DFT results

compound & space group & system & functional & result \\
\hline
TaRh & P4/nmm & neutral O interstitial, 32-atom cell & DFT-PBEsol & electronic density of states near the Fermi level (within about 0.4 eV) 0.802 states/eV per atom \\
Pt5TlP & P4/mmm & neutral N interstitial, 28-atom cell, from the pure elements & DFT-PBEsol & formation enthalpy 2.68 eV \\